Mg3 Si2 Y3 Zn1 in P-62m by DFT (r2SCAN) → density of states within about 0.2 eV of the Fermi level 0.475 states/eV per atom
In2 La1 Ni1 Pt1 in P4/nmm, in the LaPtPdIn2 lattice by DFT (r2SCAN) (remark: doubtful) → density of states within about 0.2 eV of the Fermi level 0.677 states/eV per atom
Pd7 W1 in I4/mmm by TM → density of states within about 0.2 eV of the Fermi level 0.745 states/eV per atom
Fe3 Ni1 in P2/m, uniaxial strain ε = +2% along [100] by MS1 → density of states within about 0.2 eV of the Fermi level 0.652 states/eV per atom, mean Fermi velocity 3.926 10⁵ m/s, spin polarisation near the Fermi level -52.12 %, largest spin moment on one atom 2.649 μB
Mo2HfSe6 in C2/m by DFT-LDA → density of states within about 0.2 eV of the Fermi level 0.293 states/eV per atom
Ag4 Pb1 in R-3m by hybrid DFT (HSE06) → density of states within about 0.2 eV of the Fermi level 0.303 states/eV per atom
B2 CdO by M06-SX → density of states within about 0.2 eV of the Fermi level 0.046 states/eV per atom
Ag2CoNiAl4 in P4mm, on the lattice of Ru2CoNiAl4 by LAK → density of states within about 0.2 eV of the Fermi level 0.207 states/eV per atom, spin polarisation near the Fermi level 6.57 %, largest spin moment on one atom 0.984 μB
Ir1 O6 Ru2 in P-3m1 by DFT (PBEsol) → density of states within about 0.2 eV of the Fermi level 0.362 states/eV per atom, shear modulus (Hill average) 89.43 GPa, Young's modulus (Hill average) 245.3 GPa, elastic constant C11 435.4 GPa, elastic constant C12 265.4 GPa, elastic constant C13 252.8 GPa
Ge1 Mn2 Si1 Y1 in I4mm by DFT (r2SCAN) → density of states within about 0.2 eV of the Fermi level 0.570 states/eV per atom, spin polarisation near the Fermi level -20.33 %, largest spin moment on one atom 2.599 μB
Ga5 N3 P2 in R3m by DFT-LDA → density of states within about 0.2 eV of the Fermi level 0.047 states/eV per atom
As1 Mg1 Zr3 in Pm-3m by vdW-DF-cx → density of states within about 0.2 eV of the Fermi level 0.743 states/eV per atom, shear modulus (Hill average) 40.15 GPa, Young's modulus (Hill average) 105.0 GPa, elastic constant C11 231.6 GPa, elastic constant C12 20.77 GPa, elastic constant C44 18.20 GPa
Nb1 Pt2 Se3 Te3 in Cm, at a pressure of 4 GPa by optB88-vdW (remark: doubtful: the average over energy may be far from the value at the Fermi level itself, and can even change the other way) → density of states within about 0.2 eV of the Fermi level 0.516 states/eV per atom
Ag1 Cs1 F4 in P4/mmm, in the CsCuF4 lattice by DFT (r2SCAN) → density of states within about 0.2 eV of the Fermi level 0.200 states/eV per atom
Co1 Ga2 Sr1 Zn1 in P4/mmm by DFT-LDA → density of states within about 0.2 eV of the Fermi level 0.684 states/eV per atom
Bi2 Sc2 Se1 Te1 in P4mm by MS1 → density of states within about 0.2 eV of the Fermi level 0.147 states/eV per atom